Simulation summary

TASK gives oxygen interstitial near the heterointerface of an amorphous HfO₂ film on amorphous In₃GaZn₂O₈ (0.4 Å into the amorphous In3GaZn2O8 from interface 1, bonded to 1 Hf + 1 O + 2 Zn at charge 0, bonded to 2 In + 2 Zn at charge -2) (remark: one site in one model; shallow levels aren't counted) an equilibrium charge state for EF = E_VBM of a-In₃GaZn₂O₈ of 0.00 e and a charge state of lowest formation energy at the conduction band minimum of amorphous In₃GaZn₂O₈ of -2 e.
DFT (r2SCAN) predicts that an O vacancy with 2 N in place of 2 O beside it near the interface of amorphous Al2O3 on amorphous In3GaZn2O8 (0.4 Å into the amorphous Al2O3 from interface 1) (remark: one site in one model; shallow levels aren't counted; a broken-symmetry spin state) has an equilibrium charge state for EF = E_VBM of a-In₃GaZn₂O₈ of 2 e and a charge state of lowest formation energy at the conduction band minimum of amorphous In₃GaZn₂O₈ of 0.00 e.